tungsten substituted on a Si site at the CSL interface between C54-type TiSi2(001) and Ru(0001) (0.79 nm²/solute atom, surface cells 1:3, twist θ = 29.9°, ε(Ru) = 2% and 1.4%, a < b < c) was studied in r²SCAN (remark: not checked against measurements; an idealized interface, with no sites tried inside the Ru; the conductor would break within itself first), where its free-surface segregation energy from a substitutional site in bulk TiSi2 (negative if bound) (solute on the Ru fracture surface) equals 0.21 eV.